Relaxed structures from a DFT study of these cases:
- an O vacancy with added H near the interface of amorphous ZrO2 on amorphous Al2O3
- an O vacancy near the interface of amorphous ZrO2 on amorphous Al2O3

They can include metastable forms and reference structures, such as a clean host or a free molecule. Learned potentials proposed many of the starting structures, and made any amorphous part.

A periodic cell (Al52HO157Zr40, charge +2, net moment 1 μB), relaxed in r2SCAN:
250
Lattice="11 0 0 0 11 0 0 0 23.5601" pbc="T T T"
Al 3.456 7.078 0.007
O 0.7 4.499 0.172
Zr 0.013 6.54 0.212
Zr 4.595 2.185 0.388
Zr 1.07 9.437 0.362
O 2.278 0.119 0.53
O 9.572 3.097 0.531
O 3.791 5.349 0.524
O 7.038 7.244 0.478
Zr 8.101 1.779 0.796
Zr 8.012 8.886 1.036
O 10.014 8.231 1.052
Zr 4.476 9.949 1.081
O 8.581 10.915 1.378
O 1.456 7.57 1.507
O 4.339 7.687 1.468
O 0.823 1.921 1.63
O 7.409 4.975 1.569
O 6.297 9.781 1.765
Zr 5.34 5.703 1.932
O 4.354 0.97 1.957
O 4.978 3.586 1.991
O 10.205 5.804 2.134
Zr 0.012 3.767 2.187
O 0.638 9.89 2.336
O 6.962 1.573 2.558
Zr 2.023 0.531 2.683
O 3.25 9.772 2.726
Zr 10.691 8.037 3.039
O 8.508 8.92 3.103
O 1.543 4.196 3.289
Zr 2.973 7.819 3.312
Zr 8.322 5.339 3.352
O 3.898 6.028 3.421
O 6.64 6.689 3.368
Zr 7.504 10.767 3.445
Zr 5.21 2.304 3.534
O 9.486 3.592 3.563
O 3.276 1.555 3.984
O 9.154 0.769 4.125
O 6.934 3.9 4.126
O 1.277 6.999 4.092
O 1.021 0.709 4.45
O 9.415 6.951 4.376
O 6.063 9.547 4.398
O 4.38 3.775 4.667
Zr 2.662 4.892 4.775
Zr 7.486 7.937 4.833
O 10.925 8.957 4.941
Zr 8.398 2.506 5.01
O 6.601 1.391 5.129
O 3.477 8.332 5.308
Zr 10.442 10.832 5.465
O 7.539 5.97 5.642
O 8.442 9.772 5.578
Zr 2.475 1.39 5.814
Zr 5.855 4.696 5.844
O 1.908 3.305 6.016
Zr 10.928 7.116 6.074
Zr 4.901 9.577 6.095
O 4.31 0.53 6.175
O 10.016 1.935 6.287
O 10.152 5.114 6.282
O 4.181 5.851 6.25
O 1.598 5.832 6.39
O 7.576 3.48 6.639
O 6.551 8.346 6.645
O 1.42 0.008 6.854
O 4.927 3.285 7.081
Zr 3.083 7.191 7.29
Zr 5.903 1.554 7.392
Zr 0.587 4.15 7.407
O 1.137 8.157 7.413
Zr 8.413 5.317 7.481
O 9.367 7.395 7.531
Zr 7.92 9.7 7.543
O 10.049 10.406 7.483
O 7.88 0.825 7.802
O 6.33 5.415 7.901
O 3.716 9.051 7.948
O 5.898 10.437 7.85
Zr 9.758 1.491 8.278
O 9.614 3.708 8.414
O 0.82 2.337 8.508
Zr 0.965 9.935 8.468
O 4.102 1.272 8.746
O 2.9 4.067 8.774
O 0.387 5.614 8.825
Zr 4.945 4.382 8.872
O 6.206 2.75 9.236
O 3.814 6.512 9.23
O 8.551 5.821 9.513
O 8.586 9.202 9.452
Zr 4.397 10.259 9.479
O 10.717 0.213 9.695
Zr 2.434 2.051 9.719
O 2.328 10.838 9.709
Zr 9.73 7.424 9.821
O 8.911 2.054 10.147
Zr 1.965 5.65 10.072
O 0.671 8.343 10.181
O 5.864 8.623 10.194
Zr 9.434 4.185 10.444
O 6.077 0.131 10.529
Zr 6.956 1.913 10.88
O 1.827 3.842 10.874
O 4.995 4.781 10.978
Zr 4.649 7.198 10.992
O 3.542 9.02 11.104
Zr 7.421 9.578 11.103
O 10.618 5.872 11.184
O 7.674 4.026 11.41
Zr 10.344 0.921 11.505
O 3.881 2.054 11.466
H 4.059 2.998 11.619
O 8.707 7.864 11.579
O 1.4 1.497 11.7
O 8.269 0.439 11.95
O 10.398 3.037 11.934
O 2.797 6.615 11.891
Zr 1.614 8.895 11.93
Al 6.317 4.88 12.14
O 6.325 6.646 12.146
Al 1.096 3.35 12.356
O 0.003 10.133 12.36
Al 2.831 1.319 12.859
O 6.546 2.138 12.87
Al 10.741 6.168 12.916
Al 7.692 7.352 13.051
O 7.168 9.121 13.091
O 0.875 4.868 13.337
O 0.869 7.504 13.272
O 2.134 10.55 13.44
O 9.021 6.023 13.518
Al 8.161 1.368 13.574
O 2.264 2.874 13.648
O 4.291 0.623 13.695
O 9.941 0.932 13.772
Al 2.564 6.632 13.765
O 6.582 4.611 13.908
O 3.394 8.243 14.057
Al 0.351 10.76 14.124
Al 5.634 1.558 14.267
O 8.708 2.905 14.379
Al 8.288 4.588 14.359
O 4.354 5.888 14.36
Al 3.626 10.06 14.432
O 7.042 0.493 14.686
Al 6.887 9.709 14.736
O 6.84 7.286 14.812
Al 1.568 4.118 14.927
Al 4.873 7.56 15.018
Al 10.268 2.197 15.14
O 0.843 1.216 15.206
Al 5.32 4.642 15.189
O 5.214 9.419 15.171
O 2.018 5.854 15.33
O 10.755 9.703 15.396
O 5.203 2.825 15.455
O 10.847 3.884 15.551
O 8.18 9.213 15.83
O 8.378 5.23 16.014
O 3.147 10.865 15.956
Al 8.147 7.384 16.094
O 2.425 3.223 16.231
Al 2.214 1.379 16.267
O 9.933 7.112 16.304
O 9.522 1.254 16.434
Al 9.268 10.447 16.562
Al 10.22 5.235 16.66
O 4.322 7.31 16.697
Al 0.022 8.489 16.664
O 5.756 4.882 16.978
Al 2.238 6.306 17.041
Al 5.451 2.481 17.27
O 1.6 7.983 17.343
Al 4.238 10.443 17.327
O 5.287 0.801 17.499
O 7.2 2.895 17.482
Al 7.546 4.701 17.517
O 0.661 5.606 17.592
O 7.298 7.15 17.64
Al 8.432 1.681 17.729
O 10.303 9.71 17.812
O 7.973 10.996 17.798
Al 5.545 7.63 17.911
O 2.453 1.55 17.977
Al 2.503 3.407 18.022
O 9.527 4.42 18.129
O 3.121 5.229 18.143
O 5.463 9.364 18.107
O 2.874 10.11 18.446
O 4.352 3.194 18.552
Al 4.835 4.999 18.626
Al 2.044 8.68 18.921
Al 6.815 10.255 18.856
O 1.085 3.579 19.123
O 7.523 5.127 19.248
O 9.07 2.066 19.292
Al 0.072 5.089 19.253
O 5.268 6.616 19.301
Al 7.946 6.978 19.436
Al 10.613 10.396 19.425
Al 2.57 0.54 19.515
O 7.588 8.854 19.637
O 9.68 6.857 19.661
O 0.753 0.672 19.754
Al 8.743 3.842 19.767
O 0.592 9.002 19.87
O 6.619 0.423 20.246
O 2.971 7.926 20.19
O 1.038 6.241 20.262
Al 0.873 2.361 20.393
O 5.242 4.453 20.432
O 2.641 2.05 20.49
Al 3.89 3.239 20.615
Al 10.926 7.566 20.647
O 9.358 10.784 20.56
Al 8.187 1.274 20.687
O 10.187 4.21 20.746
O 3.644 10.656 20.792
O 7.736 3.026 21.001
Al 2.621 6.317 21.048
Al 5.698 6.08 21.131
O 7.226 6.98 21.144
Al 5.211 0.277 21.428
O 2.894 4.542 21.378
Al 7.193 8.717 21.361
Al 3.894 8.898 21.389
O 4.985 2.224 21.597
O 5.597 9.365 21.624
Al 6.315 3.452 21.842
O 4.311 6.94 21.908
O 0.369 2.415 22.111
O 0.06 8.068 22.348
Al 9.456 10.637 22.319
O 8.4 1.027 22.464
O 6.369 5.069 22.537
Al 10.287 3.855 22.577
O 8.343 9.289 22.566
O 1.967 6.386 22.768
O 9.384 5.508 22.953
O 0.014 10.936 23.045
Al 2.458 4.527 23.15
O 3.11 8.871 23.086
O 5.069 0.298 23.205
O 2.715 2.749 23.436
Al 1.212 1.507 23.457
O 6.526 2.695 23.492
Al 7.7 5.71 23.497

A periodic cell (Al52HO157Zr40, charge +2, net moment 1 μB), relaxed in r2SCAN:
250
Lattice="11 0 0 0 11 0 0 0 23.5601" pbc="T T T"
O 0.703 4.509 0.101
Zr 0.011 6.537 0.177
Zr 1.118 9.467 0.285
Zr 4.606 2.23 0.417
O 2.318 0.136 0.513
O 9.598 3.083 0.506
O 3.835 5.365 0.503
O 6.94 7.187 0.517
Zr 8.097 1.788 0.788
O 9.863 8.157 0.999
Zr 7.913 8.867 1.02
Zr 4.404 9.996 1.048
O 1.363 7.645 1.44
O 8.504 10.912 1.394
O 4.295 7.741 1.451
O 0.835 1.914 1.622
O 7.44 4.944 1.557
O 6.215 9.78 1.78
Zr 5.393 5.737 1.895
O 4.297 1.022 1.989
O 4.99 3.625 2.037
Zr 10.985 3.767 2.132
O 10.185 5.742 2.078
O 0.579 9.961 2.243
O 6.937 1.608 2.577
Zr 2.011 0.586 2.743
O 3.195 9.809 2.724
Zr 10.632 8.196 2.908
O 1.663 4.292 2.969
O 8.458 8.963 3.092
Zr 8.355 5.344 3.326
Zr 2.968 7.862 3.275
O 3.945 6.088 3.385
O 6.684 6.675 3.365
Zr 7.414 10.769 3.383
Zr 5.173 2.309 3.588
O 9.531 3.581 3.608
O 1.179 7.091 3.926
O 3.265 1.577 4.105
O 7 3.951 4.215
O 9.011 0.71 4.266
O 9.418 6.98 4.318
O 0.96 0.738 4.476
Zr 2.718 4.822 4.529
O 6.057 9.6 4.467
O 4.455 3.822 4.737
O 10.942 9.061 4.821
Zr 7.472 7.939 4.87
Zr 8.354 2.525 5.052
O 6.46 1.514 5.203
O 3.427 8.264 5.248
Zr 10.389 10.833 5.532
O 1.706 3.338 5.588
Zr 0.083 7.153 5.747
O 8.528 9.554 5.731
O 7.526 6.031 5.769
Zr 2.35 1.403 5.971
Zr 5.907 4.699 5.981
O 1.667 5.832 6.025
Zr 4.802 9.459 6.136
O 4.192 0.426 6.296
O 10.067 2.029 6.301
O 10.186 5.411 6.438
O 4.229 5.842 6.426
O 6.45 8.308 6.645
O 7.713 3.531 6.735
O 1.368 10.841 6.789
O 4.878 3.234 7.212
Zr 0.669 4.123 7.152
O 1.03 8.064 7.317
Zr 5.808 1.398 7.421
Zr 2.927 6.923 7.429
O 7.822 0.778 7.634
Zr 8.446 5.365 7.619
O 9.985 10.452 7.585
Zr 7.88 9.534 7.659
O 1.594 2.375 7.914
O 8.945 7.557 7.923
O 6.387 5.324 8.05
O 3.696 8.753 7.963
O 5.844 10.336 7.961
Zr 9.564 1.597 8.257
O 9.991 3.761 8.429
Zr 0.79 9.845 8.417
O 1.493 5.563 8.45
O 3.999 1.003 8.91
Zr 5.035 4.208 9.01
O 6.172 2.454 9.267
O 3.922 6.185 9.386
O 0.063 0.742 9.525
Zr 4.333 10.049 9.496
O 8.619 5.626 9.653
O 8.575 9.543 9.661
Zr 2.223 1.754 9.779
O 3.162 3.694 9.762
O 2.215 10.422 9.856
Zr 9.473 7.514 9.959
O 0.281 8.555 10.032
O 8.964 2.157 10.13
O 5.942 8.491 10.08
Zr 1.976 5.33 10.331
O 0.803 3.679 10.623
Zr 9.606 4.053 10.617
O 5.728 10.911 10.834
Zr 4.767 7.202 10.952
Zr 5.605 1.893 11.125
O 5.489 4.154 11.113
O 10.733 6.055 11.076
O 3.623 8.814 11.225
Zr 7.345 9.715 11.251
Zr 10.181 0.879 11.464
O 3.677 1.684 11.452
O 8.483 7.907 11.641
Zr 1.545 9.002 11.623
O 1.277 1.439 11.793
O 8.183 0.446 11.968
O 8.275 4.437 12.151
O 3.253 5.85 12.204
O 6.264 6.546 12.213
O 10.186 2.747 12.283
Al 6.576 4.785 12.301
O 10.926 10.094 12.3
Al 0.896 3.187 12.377
H 3.775 5.064 12.442
Al 2.742 1.259 12.926
O 6.448 2.201 12.945
Al 10.806 6.272 12.862
O 1.186 7.448 13.027
O 0.711 4.793 13.218
Al 7.603 7.378 13.158
O 6.986 9.127 13.195
O 2.138 10.461 13.365
Al 8.112 1.41 13.542
O 2.271 2.955 13.529
O 9.146 6.322 13.672
O 4.25 0.67 13.813
O 9.817 0.765 13.854
Al 2.727 6.665 13.862
O 6.645 4.657 14.065
O 3.583 8.226 14.102
Al 0.316 10.701 14.063
Al 8.433 4.59 14.179
Al 5.608 1.583 14.412
Al 3.601 10.043 14.439
O 8.659 2.858 14.482
O 4.385 5.886 14.584
O 7.019 0.525 14.715
Al 1.534 4.102 14.854
O 6.798 7.312 14.902
Al 6.864 9.759 14.852
O 0.884 1.226 15.028
Al 10.236 2.146 15.093
Al 4.943 7.565 15.155
Al 5.408 4.657 15.31
O 1.955 5.851 15.272
O 5.193 9.516 15.421
O 10.832 9.659 15.394
O 10.837 3.858 15.492
O 5.2 2.865 15.558
O 8.229 9.203 15.822
O 3.045 10.795 15.948
O 8.434 5.237 15.97
Al 8.21 7.334 16.094
Al 2.181 1.343 16.226
O 2.382 3.199 16.171
O 9.984 7.103 16.374
O 9.661 1.237 16.5
Al 9.325 10.439 16.546
Al 10.236 5.207 16.623
Al 0.06 8.473 16.688
O 4.337 7.359 16.807
Al 2.238 6.262 17.018
O 5.841 4.919 17.055
Al 4.328 10.319 17.181
Al 5.487 2.43 17.324
O 1.631 7.939 17.341
O 5.275 0.755 17.402
O 7.234 2.869 17.525
Al 7.631 4.681 17.507
O 0.692 5.536 17.567
Al 8.509 1.682 17.733
O 7.358 7.162 17.665
O 8.01 0.003 17.781
O 10.339 9.703 17.814
O 2.437 1.544 17.934
Al 2.505 3.388 17.969
Al 5.612 7.629 17.976
O 9.547 4.378 18.101
O 3.165 5.189 18.084
O 5.532 9.356 18.177
O 2.968 10.082 18.4
O 4.368 3.165 18.564
Al 4.874 4.983 18.623
Al 2.118 8.672 18.884
Al 6.886 10.246 18.867
O 1.124 3.562 19.129
Al 0.107 5.07 19.241
O 9.12 2.053 19.314
O 7.587 5.127 19.257
O 5.298 6.592 19.337
Al 2.638 0.517 19.448
Al 8.015 6.963 19.438
Al 10.659 10.379 19.424
O 9.745 6.84 19.648
O 0.815 0.636 19.74
O 7.668 8.852 19.655
Al 8.776 3.83 19.766
O 0.66 8.99 19.847
O 6.662 0.426 20.248
O 1.091 6.225 20.243
O 3.02 7.915 20.171
Al 0.934 2.317 20.372
O 5.296 4.425 20.42
O 2.694 2.015 20.466
Al 3.925 3.221 20.581
Al 10.99 7.561 20.619
O 9.406 10.772 20.572
Al 8.229 1.269 20.693
O 10.213 4.231 20.732
O 3.697 10.65 20.767
O 7.787 3.02 21.026
Al 2.67 6.312 21.026
Al 5.742 6.065 21.114
O 7.269 6.974 21.156
Al 3.943 8.905 21.346
Al 5.242 0.291 21.432
O 2.947 4.539 21.364
Al 7.217 8.711 21.351
O 5.013 2.219 21.595
O 5.635 9.376 21.649
Al 6.337 3.446 21.82
O 4.362 6.946 21.893
O 0.4 2.404 22.083
O 0.078 8.086 22.326
Al 9.466 10.616 22.325
O 8.41 1.007 22.477
Al 10.309 3.852 22.534
O 6.383 5.056 22.529
O 8.327 9.287 22.587
O 2.006 6.401 22.752
O 9.38 5.505 22.927
O 3.133 8.89 23.041
O 0.019 10.95 23.043
Al 2.482 4.547 23.132
O 5.085 0.335 23.225
Al 1.245 1.524 23.448
O 2.733 2.771 23.439
O 6.538 2.709 23.497
Al 7.708 5.698 23.483
Al 3.508 7.088 23.52

A periodic cell (Al52HO157Zr40, charge +2, net moment 1 μB), relaxed in r2SCAN:
250
Lattice="11 0 0 0 11 0 0 0 23.5601" pbc="T T T"
O 0.703 4.516 0.109
Zr 0.009 6.545 0.18
Zr 1.102 9.474 0.303
Zr 4.601 2.245 0.427
O 2.305 0.142 0.509
O 9.593 3.088 0.509
O 3.833 5.367 0.49
O 6.95 7.177 0.539
Zr 8.091 1.792 0.794
O 9.876 8.181 0.991
Zr 7.913 8.871 1.005
Zr 4.399 10.002 1.039
O 1.364 7.636 1.445
O 4.295 7.741 1.44
O 8.499 10.913 1.378
O 0.831 1.925 1.621
O 7.434 4.931 1.58
O 6.212 9.78 1.767
Zr 5.383 5.744 1.903
O 4.285 1.032 1.99
O 4.98 3.633 2.037
Zr 10.974 3.775 2.143
O 10.175 5.76 2.085
O 0.574 9.952 2.255
O 6.921 1.603 2.571
Zr 2.005 0.59 2.741
O 3.183 9.813 2.692
Zr 10.614 8.169 2.918
O 1.641 4.285 2.999
O 8.446 8.949 3.081
Zr 2.948 7.864 3.251
Zr 8.332 5.334 3.36
O 3.927 6.09 3.377
O 6.66 6.667 3.374
Zr 7.39 10.759 3.38
Zr 5.164 2.321 3.594
O 9.514 3.578 3.611
O 1.174 7.057 3.939
O 3.262 1.573 4.111
O 9.004 0.696 4.229
O 6.97 3.927 4.215
O 9.413 6.974 4.328
O 0.945 0.749 4.467
O 6.047 9.586 4.465
Zr 2.696 4.849 4.551
O 4.431 3.84 4.734
O 10.938 9.046 4.822
Zr 7.464 7.935 4.865
Zr 8.336 2.498 5.039
O 6.45 1.48 5.187
O 3.415 8.305 5.182
Zr 10.37 10.83 5.516
O 1.721 3.355 5.625
O 7.541 5.998 5.734
O 8.51 9.56 5.715
Zr 0.089 7.149 5.762
Zr 2.333 1.4 5.963
Zr 5.883 4.707 5.982
O 1.677 5.846 6.079
Zr 4.776 9.427 6.133
O 4.168 0.399 6.303
O 10.025 1.959 6.288
O 10.213 5.402 6.455
O 4.221 5.856 6.469
O 6.443 8.281 6.634
O 7.729 3.512 6.724
O 1.344 10.829 6.767
O 4.892 3.217 7.197
Zr 0.719 4.145 7.225
Zr 5.783 1.363 7.417
O 1.019 8.045 7.353
Zr 2.894 6.871 7.544
O 7.795 0.753 7.643
Zr 8.455 5.332 7.59
Zr 7.863 9.519 7.644
O 9.961 10.435 7.577
O 1.587 2.338 7.916
O 8.937 7.54 7.9
O 6.395 5.313 8.021
O 3.683 8.728 7.971
O 5.833 10.298 7.97
Zr 9.536 1.584 8.249
O 9.998 3.737 8.42
Zr 0.767 9.846 8.393
O 1.553 5.503 8.528
O 3.997 0.973 8.925
Zr 5.061 4.194 9.003
O 6.168 2.411 9.239
O 3.967 6.156 9.447
O 0.023 0.731 9.525
Zr 4.327 10.009 9.506
O 8.606 5.596 9.63
O 3.195 3.669 9.745
O 8.543 9.51 9.65
Zr 2.236 1.766 9.774
Zr 9.444 7.497 9.931
O 2.184 10.413 9.852
O 0.22 8.588 10.027
O 8.951 2.172 10.139
O 5.913 8.473 10.157
Zr 2.077 5.319 10.5
O 0.814 3.678 10.613
Zr 9.635 4.062 10.59
O 5.728 10.898 10.838
Zr 4.707 7.167 11.042
Zr 5.604 1.874 11.1
O 5.582 4.107 11.062
O 10.699 6.063 11.058
O 3.582 8.83 11.229
Zr 7.328 9.689 11.241
Zr 10.168 0.906 11.455
O 3.682 1.681 11.46
O 8.429 7.847 11.622
Zr 1.501 9.084 11.556
O 1.278 1.44 11.785
O 8.187 0.43 11.977
O 8.327 4.453 12.179
O 3.178 6.124 12.155
O 10.199 2.768 12.3
Al 6.619 4.699 12.292
O 6.2 6.462 12.332
O 10.909 10.133 12.298
Al 0.904 3.199 12.364
Al 10.733 6.301 12.823
Al 2.735 1.262 12.919
O 6.457 2.197 12.94
O 1.008 7.566 13.022
O 0.768 4.872 13.159
Al 7.585 7.354 13.16
O 6.982 9.099 13.196
O 2.13 10.465 13.381
Al 8.12 1.392 13.547
O 2.253 2.954 13.53
H 4.986 5.846 13.694
O 9.121 6.333 13.7
Al 2.499 6.782 13.7
O 4.249 0.663 13.801
O 9.818 0.766 13.875
O 6.671 4.574 14.077
O 3.54 8.194 14.138
Al 0.313 10.702 14.062
Al 8.47 4.57 14.179
Al 5.619 1.556 14.385
Al 3.593 10.047 14.437
O 8.662 2.84 14.503
O 4.562 5.822 14.572
O 7.016 0.5 14.715
Al 1.578 4.136 14.82
Al 6.876 9.733 14.845
O 6.781 7.317 14.922
O 0.897 1.224 15.031
Al 10.256 2.149 15.086
O 2.081 5.875 15.208
Al 4.929 7.62 15.18
O 10.857 3.895 15.426
Al 5.54 4.525 15.4
O 5.19 9.497 15.399
O 10.841 9.664 15.403
O 5.247 2.761 15.639
O 8.238 9.2 15.829
O 8.444 5.226 15.972
O 3.107 10.845 15.958
Al 8.218 7.332 16.091
Al 2.191 1.371 16.217
O 2.398 3.22 16.156
O 9.995 7.103 16.372
O 9.711 1.252 16.517
Al 10.266 5.221 16.601
Al 9.337 10.448 16.551
Al 0.067 8.476 16.695
O 4.304 7.261 16.784
Al 2.324 6.288 16.985
O 5.88 4.907 17.093
Al 4.295 10.334 17.24
O 1.648 7.946 17.336
Al 5.544 2.352 17.421
Al 7.679 4.698 17.542
O 0.75 5.536 17.508
O 5.372 0.667 17.632
O 7.272 2.87 17.562
O 7.356 7.134 17.653
O 8.026 0.029 17.77
Al 8.567 1.696 17.752
O 10.344 9.701 17.821
O 2.486 1.557 17.922
Al 2.528 3.4 17.958
Al 5.6 7.574 17.96
O 9.585 4.409 18.1
O 3.197 5.17 18.072
O 5.481 9.289 18.129
O 2.926 10.096 18.407
O 4.402 3.145 18.579
Al 4.893 4.951 18.654
Al 6.781 10.326 18.784
Al 2.1 8.673 18.896
O 1.136 3.564 19.1
Al 0.146 5.077 19.201
O 9.161 2.073 19.337
O 7.617 5.141 19.282
O 5.292 6.571 19.333
Al 8.008 7.012 19.431
Al 10.653 10.388 19.429
Al 2.622 0.537 19.459
O 9.736 6.897 19.634
O 7.599 8.909 19.592
O 0.801 0.664 19.714
Al 8.802 3.85 19.795
O 0.661 9.01 19.864
O 6.654 0.446 20.248
O 1.102 6.253 20.2
O 3.03 7.928 20.166
Al 0.911 2.341 20.367
O 5.296 4.428 20.439
O 2.675 2.033 20.47
Al 3.915 3.225 20.609
Al 10.985 7.572 20.62
O 9.403 10.777 20.577
Al 8.23 1.272 20.694
O 10.254 4.248 20.73
O 3.692 10.67 20.759
O 7.795 3.029 21.027
Al 2.672 6.325 21.02
Al 5.755 6.082 21.121
O 7.255 7.03 21.127
Al 7.204 8.772 21.299
Al 5.238 0.309 21.437
O 2.932 4.551 21.355
Al 3.934 8.924 21.35
O 5.012 2.229 21.602
O 5.62 9.402 21.654
Al 6.344 3.455 21.827
O 4.362 6.952 21.888
O 0.39 2.407 22.084
O 0.074 8.082 22.325
Al 9.455 10.625 22.333
O 8.401 1.018 22.477
Al 10.313 3.859 22.544
O 6.417 5.074 22.517
O 8.313 9.295 22.567
O 2 6.407 22.74
O 9.38 5.504 22.929
O 3.124 8.896 23.037
O 0.01 10.953 23.044
Al 2.476 4.554 23.129
O 5.077 0.352 23.228
Al 1.239 1.53 23.449
O 2.729 2.778 23.428
O 6.535 2.724 23.5
Al 7.719 5.687 23.518
Al 3.505 7.092 23.513
